Compound, Symmetry, Case, Theory, Density [g/cm³], Volume change from the perfect crystal with as many sites (uncertain by 0.5 points or more) [%]
tungsten (W), Im-3m, "random substitution of tungsten by germanium, 6.0 per 100 lattice sites", GGA-PBEsol, 19.0, -0.4